Simulation summary

1. Na$_{2}$KScF$_{6}$ (space group #225): PET-MAD-S 1.6 (machine-learned potential) volume per atom 17.4 Å³ per atom